Relaxed structures from a DFT study of dicobalt hexacarbonyl tert-butylacetylene adsorbed on Si(111), with one H on each top Si atom

They can include metastable forms and reference structures, such as a clean host or a free molecule. Learned potentials proposed many of the starting structures, and made any amorphous part.

A slab (C12Co2H28O6Si54), relaxed in r2SCAN+rVV10 with the first 27 atoms held:
102
Lattice="11.531 0 0 -5.7655 9.9862 0 0 0 34" pbc="T T F"
H 1.922 1.11 5
H 5.766 1.11 5
H 9.609 1.11 5
H 0 4.438 5
H 3.844 4.438 5
H 7.687 4.438 5
H -1.922 7.767 5
H 1.922 7.767 5
H 5.766 7.767 5
Si 1.922 1.11 6.496
Si 5.766 1.11 6.496
Si 9.609 1.11 6.496
Si 0 4.438 6.496
Si 3.844 4.438 6.496
Si 7.687 4.438 6.496
Si -1.922 7.767 6.496
Si 1.922 7.767 6.496
Si 5.766 7.767 6.496
Si 0 0 7.28
Si 3.844 0 7.28
Si 7.687 0 7.28
Si -1.922 3.329 7.28
Si 1.922 3.329 7.28
Si 5.766 3.329 7.28
Si -3.844 6.657 7.28
Si 0 6.657 7.28
Si 3.844 6.657 7.28
Si 7.688 -0.001 9.63
Si -1.923 3.329 9.63
Si 1.923 3.329 9.63
Si 5.768 3.331 9.627
Si -3.844 6.656 9.628
Si 0.001 6.657 9.63
Si 3.845 6.656 9.629
Si -5.765 9.985 9.63
Si -1.919 9.985 9.628
Si 0.001 2.219 10.416
Si 3.848 2.219 10.409
Si 7.687 2.219 10.416
Si -1.921 5.549 10.417
Si 1.925 5.548 10.418
Si 5.767 5.548 10.419
Si -3.841 8.874 10.411
Si 0.002 8.875 10.418
Si 3.845 8.874 10.417
Si -0.001 2.22 12.769
Si 3.854 2.222 12.756
Si 7.684 2.221 12.768
Si -1.925 5.549 12.768
Si 1.929 5.548 12.771
Si 5.769 5.547 12.771
Si -3.84 8.869 12.76
Si 0.004 8.874 12.77
Si 3.847 8.869 12.769
Si 1.934 1.106 13.501
Si 5.767 1.107 13.533
Si 9.604 1.104 13.519
Si 0.002 4.445 13.521
Si 3.849 4.435 13.535
Si 7.689 4.437 13.537
Si -1.918 7.767 13.535
Si 1.925 7.765 13.539
Si 5.772 7.765 13.535
H 1.956 1.103 14.995
H 5.758 1.11 15.029
H 9.59 1.097 15.014
H 3.852 4.421 15.029
H 7.686 4.439 15.03
H -0.001 4.455 15.017
H -1.924 7.771 15.031
H 1.925 7.766 15.034
H 5.783 7.769 15.03
H 0.056 2.153 15.898
H -3.964 9.696 16.823
H 3.071 1.99 16.941
C 0.006 2.174 16.974
O 7.691 2.486 17.209
O -2.178 5.36 17.24
O 2.142 5.222 17.278
O 4.182 8.782 17.263
C 8.685 2.109 17.629
C 1.289 4.576 17.683
C -1.359 4.677 17.652
C 4.319 9.843 17.668
C -3.877 9.649 17.91
C 3.115 1.845 18.023
C 0.654 1.79 18.084
Co 10.242 1.5 18.25
H -2.943 9.139 18.157
H 4.025 1.288 18.257
Co -0.058 3.621 18.262
H -4.7 9.049 18.299
C 1.89 1.069 18.533
H 3.186 2.823 18.501
C 10.039 1.279 20.008
C 0.039 3.898 20.021
C 1.957 0.952 20.054
H 2.873 0.438 20.349
H 1.11 0.384 20.441
H 1.955 1.937 20.525
O 9.912 1.141 21.135
O 0.101 4.073 21.148
